Crystal, System, Theory, Remark, Reaction energy at infinite separation of the adsorbed species [eV]
elementary step N2* → 2N* on Mo(110) with a Si precoverage of 16.9 × 10¹⁴ atoms/cm², lateral cell area: 1.12 nm², RPBE//rev-vdW-DF2, not checked against measurements, -0.86
the reaction CCHCCHC* → CHCCHC* + C* on Ru(10-11), -, optB88-vdW//rev-vdW-DF2, not checked against measurements, -0.72